Calculated properties

According to HSE06, N_O–N_O in rutile SnO2 (charge 0, spin 1, about C2h symmetry, nucleus: N with 3 Sn at 2.10 to 2.11 Å, part of the defect and with the most spin, mean of 2 alike) has an isotropic ¹⁴N hyperfine coupling a of 15.4 MHz, an axial ¹⁴N hyperfine coupling b (A∥ = a + 2b) of 20.7 MHz, a quadrupole coupling eQVzz/h of ¹⁴N of 4.35 MHz, a field-gradient asymmetry η of 0.11, a net spin on the atom (in its Voronoi cell) of 0.938 electrons and a net s spin on the atom (in its PAW sphere) of 0.023 electrons.
According to rev-vdW-DF2 on r²SCAN+rVV10 geometries, the reaction P=O + HCl → P(Cl)-OH of one molecule with one P=O bond in glassy phosphosilicate network of composition Si32P4O74 with 0.125 P atoms per Si (1.45 Å P=O bond (chosen for low TS and low product), P attacked with 4 O neighbours, the O of the double bond with 1 P neighbours) (remark: the same calculation in r2SCAN+rVV10 missed its lab check on reaction energies; the glass is a bond-switching model) has a reaction energy (from the free gas and the empty glass, negative if favourable) of 0.65 eV.
At the rev-vdW-DF2 level, Ni(CH2CHCH2)2 adsorbed on Al-terminated NiAl(100) shows a zero-point energy change on adsorption of -0.06 eV, a net Bader charge on the adsorbate of -3.41 e, a work function change on adsorption (one adsorbate per 1.0 nm²) of -0.35 eV and a highest harmonic wavenumber of the adsorbate of 3087 cm-1.
At the r²SCAN molecular dynamics level, one impact of a neutral 25 eV Br atom on rearranged configuration of F- and NH-bearing amorphous Si3N4 (incident along the surface normal, on a trajectory passing 1.77 Å from the H atom 0.7 Å above the top and 1.30 Å from the N atom at the top, substrate at 0 K) (remark: one trajectory, not a mean; a learned potential made the glass) shows a kinetic energy of the atoms that stay (at the run's end, after 500 fs) of 5.23 eV, a gain in potential energy (at the run's end, after 500 fs) of 4.84 eV and an energy carried off by the damping that stands for the surrounding solid (at the run's end, after 500 fs) of 15.28 eV.
According to TASK, a V_O carrying 2 extra H atoms near the Si4O5N2/Si(001) heterointerface (in the amorphous Si4O5N2, 0.6 Å away from interface 1) (remark: one site in one model; shallow levels aren't counted) has a stable charge across the gap of Si of 0.00 e.
At the r²SCAN+rVV10 level, the band of the Al-O stretch of OH bonded to two Al (mixed with the bend of OH bonded to two Al; 3 modes per cell) at the reacting site after the step O-H* + O-MoF5* → (O)2MoF4* + HF (earlier: MoF6 binds at O-H and loses F as HF) on hydroxylated (0001) surface of α-Al2O3 at a bridging OH coverage of 15.3 nm⁻² (cell covering 1.4 square nanometres) (remark: the product may have lower forms) shows a mean length of the stretching bonds of 1.798 Å and a Cartesian force constant between the bond's two atoms (along the bond) of 12.2 eV/Å².
According to r²SCAN on r²SCAN+rVV10 geometries, a surface Hf atom (bonded to 3 O and 3 F, and to Cl of the adsorbate; 2.1 Å below the adsorbate-free surface's top heavy atom) beside intact adsorbed TiCl4 on fluorinated monoclinic HfO2(-111), with 18.3 F per nm² (coverage 0.76 per nm²) (remark: the surface is metastable, as it has a lower form; partly dissociated, with a bond stretched by over 18%; a bond of the surface opens) has a Bader charge of Hf (ground state) of 2.65 e and a Bader charge of Hf (with the core hole, counting its charge) of 2.78 e.
At the r²SCAN-D4/SMD//B3LYP-D4 level, the aqueous cleavage of the Sn-O bond of Sn(CH3)2(OH)-OSn(OH)2CH3 (a cluster model of a tin-oxo resist) by acid hydrolysis with H3O⁺ (hydrolytic pathway, 1 M etchant, 3 added explicit waters) (remark: this method missed its lab check; includes the metal's uptake of water; the metal may hold too few waters; forms with a further bridge, which can be much lower, were left out) shows a Gibbs energy of the reactant complex relative to the separated reactants (25 °C) of -33.3 kJ/mol and a Gibbs energy of the product complex relative to the separated reactants (25 °C) of -29.2 kJ/mol.
According to optB88-vdW//rev-vdW-DF2, the reaction Ir(EtCp)(chd)* → Ir(cyclo[C(CHCH3)CHCHCHCH])(chd)* + H* on Ir(111) precovered with 5.6 NH per nm² (1.61 nm² cell, chd: 1,3-cyclohexadiene) (remark: the same calculation in rev-vdW-DF2 missed its lab check on clean surfaces' barriers; the layer rearranges into a lower form than its reference; the barrier may be too high, as the path starts above the reactants' lowest state; counts from the reactant's rearranged layer; the top may be too high, as its layer is in a higher form than the reactant's; the search may have missed a lower arrangement of the layer) has an activation barrier from the adsorbed reactant of 1.54 eV.
At the PBEsol ΔSCF on r²SCAN+rVV10 geometries level, an N atom (in C12H33HfN4; bonded to H, 2 C and Hf; donating an H bond to O) of reacted Hf(NEtMe)4 (turned into C12H33HfN4 (with H from the slab, on O)) on hydroxyl-terminated bixbyite In2O3(111) with 3.4 bridging OH groups per square nanometer (adsorbed at a surface density of 0.56 × 10¹⁴ per cm²) (remark: its lab check passed, but had no case like this; other products may be lower) shows a core-level N 1s binding energy (from the vacuum level of the adsorbate-free surface, calibrated to one measured line) of 404.12 eV.
According to BEEF-vdW on rev-vdW-DF2 geometries, an ordered monolayer of the carboxylic acid C7H6O2 (R-COOH → RCOO* + ½ H2, R = phenyl) on bare WC(0001), ending in W (molecules packed at 4.55 per nm², 2 to a cell) (remark: not checked against measurements) has a reaction energy per molecule (from the uncoated surface and the gas, negative if favourable) of -1.98 eV and a work function of the uncoated surface of 5.11 eV.
According to binary-encounter-Bethe (BEB) theory on G0W0 levels//ωB97X-D3(BJ), gaseous Y(OH)2 (name: dihydroxoyttrium) (remark: not checked against measurements) has a total electron-impact ionization cross section at 50 eV of 9.40 Å², a total electron-impact ionization cross section at 70 eV of 9.75 Å², a total electron-impact ionization cross section at 100 eV of 9.46 Å², a total electron-impact ionization cross section at 200 eV of 7.59 Å², a total electron-impact ionization cross section at 500 eV of 4.54 Å² and a total electron-impact ionization cross section at 1000 eV of 2.77 Å².
At the r²SCAN molecular dynamics level, the recoil ejection of O from the surface of O/Al(100) at a coverage of 6.3 atoms/nm² (T = 0 K, cell area A = 1.27 nm², outward recoil ⊥ surface, outermost O bound to 3 substrate Al atoms) (remark: this method missed its lab check on differences between elements' cohesive energies) shows a threshold recoil energy of 10.6 eV and a ratio of the threshold recoil energy to the frozen-atom removal energy of 1.21.
At the r²SCAN+rVV10 level, the band of the antisymmetric Ga-N stretch of NH bonded to three Ga (2 modes per cell) at the reacting site after the step H2O(g) → OH* + H* (at two bonded surface atoms (bare Ga and bare N)) on adsorbate-free GaN(10-10) (cell covering 1.3 square nanometres) (remark: the product may have lower forms; less sure, as it couples to atoms that were held) shows a harmonic wavenumber (intensity-weighted mean) of 589 cm-1 and a harmonic wavenumber with D in place of H of 538 cm-1.
According to PBEsol on r²SCAN geometries, vacancy-assisted Sn migration in titanium silicide (TiSi) (space group Pnma, orthorhombic) (Si-site substitution plus Si vacancy, b < c < a cell convention, element-rich limits at the elemental phases or spontaneous vacancy onset, ignoring other compounds) (remark: the same calculation in r2SCAN missed its lab check; diffusion in real samples may be far faster) has an activation energy of diffusion with equilibrium vacancies (Ti-rich) of 4.22 eV and an activation energy of diffusion with equilibrium vacancies (Si-rich) of 5.93 eV.
At the HSE06 on r²SCAN+rVV10 geometries level, AlN (wurtzite), Zn content 8.33% and Hf content 8.33% of cation sites (film orientation (0001), biaxial strain +2%, one Al40Zn4Hf4N48 SQS, switching path: uniform, via layered hexagonal) (remark: not checked against measurements) shows a switching barrier of 231.1 meV per formula unit.
According to ωB97X-D3(BJ), the reactant complex of the gas-phase reaction Mo(MeCp)(CO)(NO) + SiF(OH)(OSiH3)2 → MoH(OSiF(OSiH3)2)(MeCp)(CO)(NO) (singlet; second reactant: a molecular model of a silanol beside a fluoride; surface modeled: silica) has an entropy at 298 K and 1 bar relative to the separated reactants of -229.7 J/(mol K), a Mo-Si distance (additional bond between the two reactants) of 2.47 Å, a Mo-Si Mayer bond order (additional bond between the two reactants) of 0.78, a Mo-H distance (additional bond between the two reactants) of 1.72 Å, a Mo-H Mayer bond order (additional bond between the two reactants) of 0.62 and a total Hirshfeld charge on the first reactant's atoms of 0.23 e.
According to r²SCAN+rVV10, AlEt3 adsorbed on fluorinated anatase TiO2(101), with 5.2 terminal F and 5.2 bridging F per nm² (coverage 0.86 per nm², intact) (remark: the gap nearly closes, so it's sensitive to the cell and method; at best metastable, as a reacted form is lower in r2SCAN+rVV10) has a net Bader charge on the adsorbate of 0.98 e, a vacuum level shift on adsorption of -1.72 eV and a magnitude of the adsorbate's Hirshfeld spin moment of 0.98 μB.
At the r²SCAN+rVV10 level, Hf0.5Zr0.5O2 in the polar orthorhombic Pca2_1 structure with N substituted on 1.56% and F on 1.56% of the anion sites (fully relaxed, one Hf16Zr16O62NF SQS, lowest unconstrained polarization switching pathway found for 32 f.u.) shows a volume per cation site (at the transition state) of 33.31 Å³ and a computed band gap (at the transition state) of 4.21 eV.
According to PBEsol, the band of the skeletal bend at CH bonded to two C and two Mo (mixed with the skeletal bend at C bonded to two C, Mo and N; the higher in wavenumber of 2 such; one mode per cell) at the reacting site after the step aniline → NHPh* + H* (aniline dissociates at a bond to H) on bare (110)-oriented Mo (cell covering 1.1 square nanometres) (remark: not checked against measurements; the product may have lower forms) has an infrared intensity (per cell, field normal to the surface) of 0.7 km/mol.
At the PBEsol ΔSCF on r²SCAN+rVV10 geometries level, a surface Al atom (bonded to 3 N, and to C of the adsorbate; 1.7 Å below the adsorbate-free surface's top heavy atom) beside intact adsorbed AlMe2Cl on AlN(0001) with 75% F coverage relative to the top-layer Al sites (adsorbed at a surface density of 1.00 × 10¹⁴ per cm²) (remark: its lab check passed, but had no case like this; the slab has an unscreened polarization field; the slab's own field lowers the top's lines by roughly 0.55 eV against the substrate's; its calibration, in a metal, may not carry over; at best metastable, as a reacted form is lower; a bond of the surface opens) shows a core-level Al 2p3/2 binding energy (from the vacuum level of the adsorbate-free surface, calibrated to one measured line) of 79.90 eV.
According to transition-state theory on r²SCAN+rVV10, the reaction Si-O + HCl → Si-Cl + H-O of one molecule with one Si-O bond in amorphous SiOₓ with x = 1.75 (modelled as Si40O70) (at one 1.62 Å bond picked as typical, with the attacked Si bonded to 3 O and 1 Si, and the leaving O to 2 Si at an angle of 156° to the bond) (remark: not checked against measurements; the glass is a bond-switching model; rough, as the saddle's unstable mode wasn't resolved; no tunnelling or back reaction) has a log10 of the prefactor in s⁻¹ (including the zero-point term, 900 °C) of 12.5.
According to r²SCAN+rVV10, the reaction N2H4 → NHNH2* + H* (dissociative adsorption) on Cu(100) surface, no adsorbates or surface termination groups (cell cross-section 1.01 nm² parallel to the surface) has a H-N distance at the transition state (a bond that the reaction breaks) of 1.60 Å and a lower bound on the transition state's imaginary frequency of 1018 cm-1.
According to transition-state theory on RPBE//r²SCAN+rVV10, the etch step (*Ge)2GeF2 + H2O(g) → (*Ge)GeF2(OH) + *GeH (H2O breaking the Ge-Ge back bond; once the site has reacted with 1 HF) on Ge(111), with one H on each top Ge atom (1.25 nm² cell) (remark: r2SCAN+rVV10 missed its lab check on barriers) has a log10 of the rate of crossing the barrier in s⁻¹ (from the gas at 1 Torr, per free site, 25 °C) of -22.8, a log10 of the rate of crossing the barrier in s⁻¹ (from the gas at 1 Torr, per free site, 250 °C) of -12.1 and a log10 of the rate of crossing the barrier in s⁻¹ (from the gas at 1 Torr, per free site, 600 °C) of -6.2.